formula & system & theory & strain energy per atom [meV/atom] & mean in-plane stress (negative in compression) [GPa] \\
\hline
rock-salt lanthanum arsenide & -1.2% biaxial strain parallel to (001) & DFT (PBE) & 4.733 & -2.146 \\